Computed values

Ca3W2N6 in I4/mmm was studied in MACE-MPA-0 (machine-learned potential), where its wavenumber of the lowest-lying optical phonon at the Brillouin zone centre (negative if imaginary) equals -69.52 cm-1.
Within Stillinger-Weber (force field), ordered HgS0.5Se0.5 in I-42d is found to have a wavenumber of the lowest-lying optical phonon at the Brillouin zone centre (negative if imaginary) of 67.39 cm-1.
Within SevenNet-0 (machine-learned potential), Ni2Au3CuSn6 in P-31m is found to have a wavenumber of the lowest-lying optical phonon at the Brillouin zone centre (negative if imaginary) of 37.95 cm-1.
intermetallic MgTaRh2 in I4/mmm was studied in PET-OMAD-S (machine-learned potential), where its wavenumber of the lowest-lying optical phonon at the Brillouin zone centre (negative if imaginary) equals 137.9 cm-1.
C2GaGeHf4 in P-6m2 was studied in DFT (PBEsol), where its wavenumber of the lowest-lying optical phonon at the Brillouin zone centre (negative if imaginary) equals 56.31 cm-1.
CdCu2SSe3Si in Cm was studied in PET-OMAD-S (machine-learned potential), where its wavenumber of the lowest-lying optical phonon at the Brillouin zone centre (negative if imaginary) equals 41.11 cm-1.
Within MACE-MPA-0 (machine-learned potential), intermetallic Hf2Cu2Ga in P4/mbm is found to have a wavenumber of the lowest-lying optical phonon at the Brillouin zone centre (negative if imaginary) of 61.86 cm-1.
TaCoCuAl in F-43m was studied in EAM (force field), where its wavenumber of the lowest-lying optical phonon at the Brillouin zone centre (negative if imaginary) equals 173.6 cm-1.
InAlSe3 in R3m was studied in PET-OMAD-S+D3(BJ) (machine-learned potential), where its wavenumber of the lowest-lying optical phonon at the Brillouin zone centre (negative if imaginary) equals 43.12 cm-1.
Within DFT (PBEsol), Zr5Ti4Ir4 in I4/m is found to have a wavenumber of the lowest-lying optical phonon at the Brillouin zone centre (negative if imaginary) of 61.71 cm-1.
Within DFT (PBEsol), intermetallic AgCu5 in Cmmm is found to have a wavenumber of the lowest-lying optical phonon at the Brillouin zone centre (negative if imaginary) of 122.1 cm-1.
Within SevenNet-0 (machine-learned potential), Mg3Pd4Al2 in P-3m1 is found to have a wavenumber of the lowest-lying optical phonon at the Brillouin zone centre (negative if imaginary) of 53.05 cm-1.
Within PET-OMat-S (machine-learned potential), ordered NbNiGe0.5Si0.5 in Pmc21 is found to have a wavenumber of the lowest-lying optical phonon at the Brillouin zone centre (negative if imaginary) of 95.24 cm-1.
Within MACE-MPA-0 (machine-learned potential), the titanium vanadium indium carbide TiVInC in P63mc is found to have a wavenumber of the lowest-lying optical phonon at the Brillouin zone centre (negative if imaginary) of 58.74 cm-1.
Within DFT (PBEsol), the manganese iron fluoride MnFe2F8 in I-42m (remark: not the ground state) is found to have a wavenumber of the lowest-lying optical phonon at the Brillouin zone centre (negative if imaginary) of -96.18 cm-1.
Within DFT (PBEsol), MgCdHg3Te5 in Imm2 is found to have a wavenumber of the lowest-lying optical phonon at the Brillouin zone centre (negative if imaginary) of 20.84 cm-1.
intermetallic TiAuAl in I4mm was studied in PET-MAD-S 1.6 (machine-learned potential), where its wavenumber of the lowest-lying optical phonon at the Brillouin zone centre (negative if imaginary) equals 117.6 cm-1.
intermetallic Pd2Au5Ag2 in C2/m was studied in EAM (force field), where its wavenumber of the lowest-lying optical phonon at the Brillouin zone centre (negative if imaginary) equals 53.90 cm-1.
Within PET-OMat-S (machine-learned potential), intermetallic MgLaPd2Zn in I-4m2 is found to have a wavenumber of the lowest-lying optical phonon at the Brillouin zone centre (negative if imaginary) of 79.47 cm-1.
Within DFT (PBEsol), ordered Cd0.8Hg0.2S0.8Te0.2 in Imm2 is found to have a wavenumber of the lowest-lying optical phonon at the Brillouin zone centre (negative if imaginary) of 27.39 cm-1.
Within PET-OMAD-S (machine-learned potential), ordered Mg0.2Cd0.2Hg0.6S in R3m is found to have a wavenumber of the lowest-lying optical phonon at the Brillouin zone centre (negative if imaginary) of 19.65 cm-1.
Within MACE-MPA-0 (machine-learned potential), intermetallic WPtNi2 in I-4m2 is found to have a wavenumber of the lowest-lying optical phonon at the Brillouin zone centre (negative if imaginary) of 137.9 cm-1.
Within DFT (PBEsol), MnPd4 in I4/m (remark: not the ground state) is found to have a wavenumber of the lowest-lying optical phonon at the Brillouin zone centre (negative if imaginary) of 129.1 cm-1.
Within PET-OMat-S (machine-learned potential), intermetallic Zr3RhGa5 in P-62m is found to have a wavenumber of the lowest-lying optical phonon at the Brillouin zone centre (negative if imaginary) of 107.9 cm-1.
Within DFT (PBEsol), intermetallic Mg3Y2 in P4/mmm is found to have a wavenumber of the lowest-lying optical phonon at the Brillouin zone centre (negative if imaginary) of 54.49 cm-1.
the gold copper fluoride AuCuF6 in P21/c was studied in DFT (PBEsol), where its wavenumber of the lowest-lying optical phonon at the Brillouin zone centre (negative if imaginary) equals 59.62 cm-1.
ordered Mg0.4Cd0.4Hg0.2S in Cm was studied in DFT (PBEsol), where its wavenumber of the lowest-lying optical phonon at the Brillouin zone centre (negative if imaginary) equals 30.55 cm-1.
HfS4Sb in C2/m was studied in rVV10, where its wavenumber of the lowest-lying optical phonon at the Brillouin zone centre (negative if imaginary) equals 43.39 cm-1.
Hf3Zr2C2N3 in I4mm was studied in SevenNet-0 (machine-learned potential), where its wavenumber of the lowest-lying optical phonon at the Brillouin zone centre (negative if imaginary) equals 68.24 cm-1.
Within PET-OMat-S (machine-learned potential), the chromium zirconium sulfide Cr2ZrS4 in C2/m is found to have a wavenumber of the lowest-lying optical phonon at the Brillouin zone centre (negative if imaginary) of 117.2 cm-1.
Ir3Si2 in P-3m1 was studied in DFT (PBEsol), where its wavenumber of the lowest-lying optical phonon at the Brillouin zone centre (negative if imaginary) equals 141.3 cm-1.
Within PET-MAD-S 1.6 (machine-learned potential), intermetallic HfPtZn in Cmcm is found to have a wavenumber of the lowest-lying optical phonon at the Brillouin zone centre (negative if imaginary) of 97.02 cm-1.